Computed values

SrCaInN (P4/nmm)
functional: r²SCAN+rVV10
photon-energy span of the hyperbolic band: 0.28 eV
C* (CIE L*C*h): 5
color coordinate L*: 79
CIELAB red–green component: -5
b* (yellowness/blueness): -1
smallest principal value of ħω_p: 0.70 eV

Cu<sub>2</sub>Al (I4/mmm)
functional: r²SCAN
photon-energy span of the hyperbolic band: 0.00 eV
C* (CIE L*C*h): 16
color coordinate L*: 77
CIELAB red–green component: 16
b* (yellowness/blueness): 3
smallest principal value of ħω_p: 6.47 eV

Al<sub>2</sub>Hf<sub>5</sub>N<sub>3</sub> (R-3m)
functional: r²SCAN
photon-energy span of the hyperbolic band: 0.00 eV
C* (CIE L*C*h): 3
color coordinate L*: 79
CIELAB red–green component: 2
b* (yellowness/blueness): 2
smallest principal value of ħω_p: 2.80 eV

LiMgIn<sub>2</sub> (Pmm2)
functional: r²SCAN
photon-energy span of the hyperbolic band: 0.00 eV
C* (CIE L*C*h): 6
color coordinate L*: 88
CIELAB red–green component: 5
b* (yellowness/blueness): 2
smallest principal value of ħω_p: 5.94 eV

orthorhombic PdSe<sub>2</sub> (Pbca)
functional: r²SCAN+rVV10
photon-energy span of the hyperbolic band: 0.00 eV
C* (CIE L*C*h): 4
color coordinate L*: 71
CIELAB red–green component: 3
b* (yellowness/blueness): 2
flat-surface solar absorptance: 57 %

SbTe (Fm-3m)
functional: r²SCAN+rVV10
photon-energy span of the hyperbolic band: 0.00 eV
C* (CIE L*C*h): 3
color coordinate L*: 96
CIELAB red–green component: 1
b* (yellowness/blueness): 2
smallest principal value of ħω_p: 10.41 eV

PbNb<sub>2</sub>CCl<sub>2</sub> (P-3m1)
functional: r²SCAN+rVV10
photon-energy span of the hyperbolic band: 0.28 eV
C* (CIE L*C*h): 5
color coordinate L*: 75
CIELAB red–green component: 3
b* (yellowness/blueness): -3
smallest principal value of ħω_p: 1.34 eV

SrPd<sub>2</sub>Al<sub>2</sub> (I4/mmm)
functional: r²SCAN
photon-energy span of the hyperbolic band: 0.00 eV
C* (CIE L*C*h): 14
color coordinate L*: 91
CIELAB red–green component: -3
b* (yellowness/blueness): 14
smallest principal value of ħω_p: 3.85 eV

CaAuAl (Pnma)
functional: r²SCAN
photon-energy span of the hyperbolic band: 0.00 eV
C* (CIE L*C*h): 5
color coordinate L*: 77
CIELAB red–green component: 3
b* (yellowness/blueness): -4
smallest principal value of ħω_p: 3.45 eV

YScRh5P2 (P4/mmm)
functional: r²SCAN
photon-energy span of the hyperbolic band: 0.00 eV
C* (CIE L*C*h): 3
color coordinate L*: 82
CIELAB red–green component: 1
b* (yellowness/blueness): 3
smallest principal value of ħω_p: 2.92 eV

Ni6SiTe2 (I4mm)
functional: r²SCAN
photon-energy span of the hyperbolic band: 0.00 eV
C* (CIE L*C*h): 12
color coordinate L*: 80
CIELAB red–green component: 0.00
b* (yellowness/blueness): 12
smallest principal value of ħω_p: 2.20 eV

Sb<sub>3</sub>Te<sub>2</sub>S (P-3m1)
functional: r²SCAN+rVV10
photon-energy span of the hyperbolic band: 0.00 eV
C* (CIE L*C*h): 4
color coordinate L*: 83
CIELAB red–green component: 0.00
b* (yellowness/blueness): -4
flat-surface solar absorptance: 42 %

Sr<sub>2</sub>Mg<sub>17</sub> (R-3m)
functional: r²SCAN
photon-energy span of the hyperbolic band: 0.00 eV
C* (CIE L*C*h): 1
color coordinate L*: 93
CIELAB red–green component: -1
b* (yellowness/blueness): -1
smallest principal value of ħω_p: 3.89 eV

BaHg<sub>3</sub>Pb<sub>3</sub> (R3m)
functional: r²SCAN
photon-energy span of the hyperbolic band: 0.00 eV
C* (CIE L*C*h): 3
color coordinate L*: 86
CIELAB red–green component: 0.00
b* (yellowness/blueness): 3
smallest principal value of ħω_p: 2.60 eV

AuPd2Te3Se3 (R3)
functional: r²SCAN+rVV10
photon-energy span of the hyperbolic band: 0.00 eV
C* (CIE L*C*h): 3
color coordinate L*: 92
CIELAB red–green component: -1
b* (yellowness/blueness): 3
smallest principal value of ħω_p: 5.05 eV

LiNiIn<sub>2</sub> (Fm-3m)
functional: r²SCAN
photon-energy span of the hyperbolic band: 0.00 eV
C* (CIE L*C*h): 9
color coordinate L*: 82
CIELAB red–green component: -8
b* (yellowness/blueness): 4
smallest principal value of ħω_p: 6.77 eV

Li<sub>2</sub>Hg<sub>3</sub>PbBi<sub>4</sub> (P4/mmm)
functional: r²SCAN
photon-energy span of the hyperbolic band: 0.00 eV
C* (CIE L*C*h): 2
color coordinate L*: 92
CIELAB red–green component: -1
b* (yellowness/blueness): 2
smallest principal value of ħω_p: 5.46 eV

SrHg2Tl (P4/mmm)
functional: r²SCAN
photon-energy span of the hyperbolic band: 0.00 eV
C* (CIE L*C*h): 12
color coordinate L*: 91
CIELAB red–green component: -4
b* (yellowness/blueness): 11
smallest principal value of ħω_p: 6.16 eV

NiPS (P2<sub>1</sub>3)
functional: r²SCAN
photon-energy span of the hyperbolic band: 0.00 eV
C* (CIE L*C*h): 5
color coordinate L*: 71
CIELAB red–green component: -1
b* (yellowness/blueness): -5
smallest principal value of ħω_p: 2.89 eV

LiBa2Ge3 (P6/mmm)
functional: r²SCAN
photon-energy span of the hyperbolic band: 0.00 eV
C* (CIE L*C*h): 5
color coordinate L*: 66
CIELAB red–green component: 3
b* (yellowness/blueness): -4
smallest principal value of ħω_p: 1.61 eV

LuPt (Pnma)
functional: r²SCAN
photon-energy span of the hyperbolic band: 0.00 eV
C* (CIE L*C*h): 5
color coordinate L*: 73
CIELAB red–green component: 5
b* (yellowness/blueness): -2
smallest principal value of ħω_p: 3.48 eV

SrAu4Zn2 (I4/mmm)
functional: r²SCAN+rVV10
photon-energy span of the hyperbolic band: 0.00 eV
C* (CIE L*C*h): 1
color coordinate L*: 86
CIELAB red–green component: -1
b* (yellowness/blueness): 1
smallest principal value of ħω_p: 5.39 eV

ZrMoP<sub>2</sub> (Imm2)
functional: r²SCAN
photon-energy span of the hyperbolic band: 0.00 eV
C* (CIE L*C*h): 4
color coordinate L*: 77
CIELAB red–green component: -2
b* (yellowness/blueness): 4
smallest principal value of ħω_p: 1.29 eV

YZnSi (P-6m2)
functional: r²SCAN+rVV10
photon-energy span of the hyperbolic band: 0.00 eV
C* (CIE L*C*h): 6
color coordinate L*: 73
CIELAB red–green component: -1
b* (yellowness/blueness): 6
smallest principal value of ħω_p: 4.06 eV

Na<sub>4</sub>AuPb (Fmmm)
functional: r²SCAN
photon-energy span of the hyperbolic band: 0.00 eV
C* (CIE L*C*h): 10
color coordinate L*: 78
CIELAB red–green component: -6
b* (yellowness/blueness): -8
smallest principal value of ħω_p: 2.37 eV

Hf2Te3I (P3m1)
functional: r²SCAN
photon-energy span of the hyperbolic band: 0.28 eV
C* (CIE L*C*h): 13
color coordinate L*: 64
CIELAB red–green component: 6
b* (yellowness/blueness): 12
smallest principal value of ħω_p: 0.46 eV

ZrSiTe (P4/nmm)
functional: r²SCAN+rVV10
photon-energy span of the hyperbolic band: 0.18 eV
C* (CIE L*C*h): 3
color coordinate L*: 69
CIELAB red–green component: -2
b* (yellowness/blueness): -3
smallest principal value of ħω_p: 1.38 eV

Ba<sub>3</sub>Cd<sub>2</sub>As<sub>4</sub> (C2/m)
functional: r²SCAN+rVV10
photon-energy span of the hyperbolic band: 0.02 eV
C* (CIE L*C*h): 3
color coordinate L*: 69
CIELAB red–green component: -3
b* (yellowness/blueness): 0.00
flat-surface solar absorptance: 66 %

CaMg (Pm-3m)
functional: r²SCAN
photon-energy span of the hyperbolic band: 0.00 eV
C* (CIE L*C*h): 0.00
color coordinate L*: 81
CIELAB red–green component: 0.00
b* (yellowness/blueness): 0.00
smallest principal value of ħω_p: 5.96 eV

YPd<sub>2</sub>Ga (Fm-3m)
functional: r²SCAN
photon-energy span of the hyperbolic band: 0.00 eV
C* (CIE L*C*h): 37
color coordinate L*: 76
CIELAB red–green component: 5
b* (yellowness/blueness): 36
smallest principal value of ħω_p: 5.89 eV

PdIn<sub>2</sub>Sn<sub>2</sub> (P4bm)
functional: r²SCAN
photon-energy span of the hyperbolic band: 0.00 eV
C* (CIE L*C*h): 1
color coordinate L*: 89
CIELAB red–green component: 0.00
b* (yellowness/blueness): 0.00
smallest principal value of ħω_p: 5.09 eV

NaPbBi (Cmmm)
functional: r²SCAN+rVV10
photon-energy span of the hyperbolic band: 0.00 eV
C* (CIE L*C*h): 2
color coordinate L*: 86
CIELAB red–green component: -2
b* (yellowness/blueness): 0.00
smallest principal value of ħω_p: 3.31 eV